Computed values

DFT-LDA predicts that the (001) surface plane of MnP-type GeRh (9.7-Å-thick slab) (remark: doubtful: it includes the strain energy of another functional's geometry) has a γ$_{surf}$ of 1.93 J/m2.